Calculated properties

SnZrS2Te2, ultrathin sheet by PBEsol => DOS within ~0.4 eV of EF 0.294 states/eV per atom